According to Boltzmann equation in r2SCAN, with Al's mass set to 69.7, Al2AsP (space group #160) (temperature: 300, mass of: Al, mass: 69.7) has a Tr(κph)/3 at T = 300 K from the phonon Boltzmann equation at the r2SCAN level, with one atomic species assigned a different mass of 47.34 W/m-K, a lattice thermal conductivity along the most conductive direction at 300 K (BTE, r2SCAN, atomic mass of one element changed) of 48.89 W/m-K, a lattice thermal conductivity along the least conductive direction at 300 K (BTE, r2SCAN, one element's atomic mass modified) of 44.22 W/m-K, a lattice thermal conductivity anisotropy κ_max/κ_min at 300 K with one element's mass changed (BTE, r2SCAN) of 1.11, a r2SCAN BTE isotope-pure κph at T = 300 K, averaged over directions, with one element assigned a different mass of 47.34 W/m-K and a mean relative phonon linewidth at 300 K (BTE, r2SCAN, one element's mass changed) of 0.50 %.

According to Boltzmann equation in r2SCAN, with Hg's mass set to 24.3, MgHgO2 (space group #166) (temperature: 300, mass of: Hg, mass: 24.3) has a Tr(κph)/3 at T = 300 K from the phonon Boltzmann equation at the r2SCAN level, with one atomic species assigned a different mass of 30.39 W/m-K, a lattice thermal conductivity along the most conductive direction at 300 K (BTE, r2SCAN, atomic mass of one element changed) of 42.28 W/m-K, a lattice thermal conductivity along the least conductive direction at 300 K (BTE, r2SCAN, one element's atomic mass modified) of 24.44 W/m-K, a lattice thermal conductivity anisotropy κ_max/κ_min at 300 K with one element's mass changed (BTE, r2SCAN) of 1.73, a r2SCAN BTE isotope-pure κph at T = 300 K, averaged over directions, with one element assigned a different mass of 31.14 W/m-K and a mean relative phonon linewidth at 300 K (BTE, r2SCAN, one element's mass changed) of 1.16 %.

At the Boltzmann equation in r2SCAN+rVV10, with S's mass set to 48.9 level, Be4Se3S (space group #115) (temperature: 300, grain: 20, mass of: S, mass: 48.9) shows a Tr(κph)/3 at T = 300 K from the phonon Boltzmann equation at the r2SCAN level, with one atomic species assigned a different mass of 73.82 W/m-K, a lattice thermal conductivity along the most conductive direction at 300 K (BTE, r2SCAN, atomic mass of one element changed) of 81.61 W/m-K, a lattice thermal conductivity along the least conductive direction at 300 K (BTE, r2SCAN, one element's atomic mass modified) of 58.22 W/m-K, a lattice thermal conductivity anisotropy κ_max/κ_min at 300 K with one element's mass changed (BTE, r2SCAN) of 1.40, a r2SCAN BTE isotope-pure κph at T = 300 K, averaged over directions, with one element assigned a different mass of 132.00 W/m-K and a mean relative phonon linewidth at 300 K (BTE, r2SCAN, one element's mass changed) of 0.25 %.

According to Boltzmann equation in r2SCAN+rVV10, with Hg's mass set to 112.4, MgHgCd2Se4 (space group #121) (temperature: 300, mass of: Hg, mass: 112.4) has a Tr(κph)/3 at T = 300 K from the phonon Boltzmann equation at the r2SCAN level, with one atomic species assigned a different mass of 1.69 W/m-K, a lattice thermal conductivity along the most conductive direction at 300 K (BTE, r2SCAN, atomic mass of one element changed) of 1.71 W/m-K, a lattice thermal conductivity along the least conductive direction at 300 K (BTE, r2SCAN, one element's atomic mass modified) of 1.67 W/m-K, a lattice thermal conductivity anisotropy κ_max/κ_min at 300 K with one element's mass changed (BTE, r2SCAN) of 1.02, a r2SCAN BTE isotope-pure κph at T = 300 K, averaged over directions, with one element assigned a different mass of 1.70 W/m-K and a mean relative phonon linewidth at 300 K (BTE, r2SCAN, one element's mass changed) of 3.75 %.

According to Boltzmann equation in r2SCAN, with Sc's mass set to 102.9, ZnSc2O4 (space group #227) (temperature: 300, grain: 20, mass of: Sc, mass: 102.9) has a Tr(κph)/3 at T = 300 K from the phonon Boltzmann equation at the r2SCAN level, with one atomic species assigned a different mass of 14.65 W/m-K, a lattice thermal conductivity along the most conductive direction at 300 K (BTE, r2SCAN, atomic mass of one element changed) of 14.65 W/m-K, a lattice thermal conductivity along the least conductive direction at 300 K (BTE, r2SCAN, one element's atomic mass modified) of 14.65 W/m-K, a lattice thermal conductivity anisotropy κ_max/κ_min at 300 K with one element's mass changed (BTE, r2SCAN) of 1.00, a r2SCAN BTE isotope-pure κph at T = 300 K, averaged over directions, with one element assigned a different mass of 14.80 W/m-K and a mean relative phonon linewidth at 300 K (BTE, r2SCAN, one element's mass changed) of 1.97 %.

According to Boltzmann equation in r2SCAN, with Gd's mass set to 88.9, Gd5Y3O12 (space group #24) (temperature: 300, grain: 20, mass of: Gd, mass: 88.9) (remark: without scattering by spins) has a Tr(κph)/3 at T = 300 K from the phonon Boltzmann equation at the r2SCAN level, with one atomic species assigned a different mass of 11.56 W/m-K, a lattice thermal conductivity along the most conductive direction at 300 K (BTE, r2SCAN, atomic mass of one element changed) of 11.69 W/m-K, a lattice thermal conductivity along the least conductive direction at 300 K (BTE, r2SCAN, one element's atomic mass modified) of 11.43 W/m-K, a lattice thermal conductivity anisotropy κ_max/κ_min at 300 K with one element's mass changed (BTE, r2SCAN) of 1.02, a r2SCAN BTE isotope-pure κph at T = 300 K, averaged over directions, with one element assigned a different mass of 11.59 W/m-K and a lattice thermal conductivity along the a axis at 300 K from the Boltzmann transport equation in r2SCAN with the atomic mass of one element changed of 11.69 W/m-K.

At the Boltzmann equation in r2SCAN, with Sr's mass set to 40.1 level, SrSn2O3 (space group #62) (temperature: 300, mass of: Sr, mass: 40.1) shows a Tr(κph)/3 at T = 300 K from the phonon Boltzmann equation at the r2SCAN level, with one atomic species assigned a different mass of 3.53 W/m-K, a lattice thermal conductivity along the most conductive direction at 300 K (BTE, r2SCAN, atomic mass of one element changed) of 6.20 W/m-K, a lattice thermal conductivity along the least conductive direction at 300 K (BTE, r2SCAN, one element's atomic mass modified) of 1.96 W/m-K, a lattice thermal conductivity anisotropy κ_max/κ_min at 300 K with one element's mass changed (BTE, r2SCAN) of 3.16, a r2SCAN BTE isotope-pure κph at T = 300 K, averaged over directions, with one element assigned a different mass of 3.58 W/m-K and a mean relative phonon linewidth at 300 K (BTE, r2SCAN, one element's mass changed) of 3.37 %.

According to Boltzmann equation in r2SCAN+rVV10, with Mg's mass set to 200.6, MgHg2Te3 (space group #9) (temperature: 300, mass of: Mg, mass: 200.6) has a Tr(κph)/3 at T = 300 K from the phonon Boltzmann equation at the r2SCAN level, with one atomic species assigned a different mass of 0.60 W/m-K, a lattice thermal conductivity along the most conductive direction at 300 K (BTE, r2SCAN, atomic mass of one element changed) of 0.64 W/m-K, a lattice thermal conductivity along the least conductive direction at 300 K (BTE, r2SCAN, one element's atomic mass modified) of 0.57 W/m-K, a lattice thermal conductivity anisotropy κ_max/κ_min at 300 K with one element's mass changed (BTE, r2SCAN) of 1.12, a r2SCAN BTE isotope-pure κph at T = 300 K, averaged over directions, with one element assigned a different mass of 0.60 W/m-K and a mean relative phonon linewidth at 300 K (BTE, r2SCAN, one element's mass changed) of 5.89 %.

According to Boltzmann equation in r2SCAN+rVV10, with Mg's mass set to 112.4, chalcopyrite MgSiAs2 (space group I-42d) (temperature: 300, mass of: Mg, mass: 112.4) has a Tr(κph)/3 at T = 300 K from the phonon Boltzmann equation at the r2SCAN level, with one atomic species assigned a different mass of 10.02 W/m-K, a lattice thermal conductivity along the most conductive direction at 300 K (BTE, r2SCAN, atomic mass of one element changed) of 10.40 W/m-K, a lattice thermal conductivity along the least conductive direction at 300 K (BTE, r2SCAN, one element's atomic mass modified) of 9.25 W/m-K, a lattice thermal conductivity anisotropy κ_max/κ_min at 300 K with one element's mass changed (BTE, r2SCAN) of 1.12, a r2SCAN BTE isotope-pure κph at T = 300 K, averaged over directions, with one element assigned a different mass of 10.47 W/m-K and a mean relative phonon linewidth at 300 K (BTE, r2SCAN, one element's mass changed) of 0.72 %.

According to Boltzmann equation in r2SCAN, with Zn's mass set to 9, Zn2Sn2AsP3 (space group #5) (temperature: 300, mass of: Zn, mass: 9.0) has a Tr(κph)/3 at T = 300 K from the phonon Boltzmann equation at the r2SCAN level, with one atomic species assigned a different mass of 22.40 W/m-K, a lattice thermal conductivity along the most conductive direction at 300 K (BTE, r2SCAN, atomic mass of one element changed) of 23.65 W/m-K, a lattice thermal conductivity along the least conductive direction at 300 K (BTE, r2SCAN, one element's atomic mass modified) of 20.96 W/m-K, a lattice thermal conductivity anisotropy κ_max/κ_min at 300 K with one element's mass changed (BTE, r2SCAN) of 1.13, a r2SCAN BTE isotope-pure κph at T = 300 K, averaged over directions, with one element assigned a different mass of 24.36 W/m-K and a mean relative phonon linewidth at 300 K (BTE, r2SCAN, one element's mass changed) of 0.48 %.

At the Boltzmann equation in r2SCAN+rVV10, with Hg's mass set to 65.4 level, HgCd3Te4 (space group #121) (temperature: 300, mass of: Hg, mass: 65.4) shows a Tr(κph)/3 at T = 300 K from the phonon Boltzmann equation at the r2SCAN level, with one atomic species assigned a different mass of 2.23 W/m-K, a lattice thermal conductivity along the most conductive direction at 300 K (BTE, r2SCAN, atomic mass of one element changed) of 2.30 W/m-K, a lattice thermal conductivity along the least conductive direction at 300 K (BTE, r2SCAN, one element's atomic mass modified) of 2.20 W/m-K, a lattice thermal conductivity anisotropy κ_max/κ_min at 300 K with one element's mass changed (BTE, r2SCAN) of 1.04, a r2SCAN BTE isotope-pure κph at T = 300 K, averaged over directions, with one element assigned a different mass of 2.24 W/m-K and a mean relative phonon linewidth at 300 K (BTE, r2SCAN, one element's mass changed) of 3.60 %.

According to Boltzmann equation in r2SCAN, with Al's mass set to 74.9, aluminum arsenide (temperature: 300, mass of: Al, mass: 74.9) has a Tr(κph)/3 at T = 300 K from the phonon Boltzmann equation at the r2SCAN level, with one atomic species assigned a different mass of 50.45 W/m-K, a lattice thermal conductivity along the most conductive direction at 300 K (BTE, r2SCAN, atomic mass of one element changed) of 50.45 W/m-K, a lattice thermal conductivity along the least conductive direction at 300 K (BTE, r2SCAN, one element's atomic mass modified) of 50.45 W/m-K, a lattice thermal conductivity anisotropy κ_max/κ_min at 300 K with one element's mass changed (BTE, r2SCAN) of 1.00, a r2SCAN BTE isotope-pure κph at T = 300 K, averaged over directions, with one element assigned a different mass of 50.45 W/m-K and a mean relative phonon linewidth at 300 K (BTE, r2SCAN, one element's mass changed) of 0.40 %.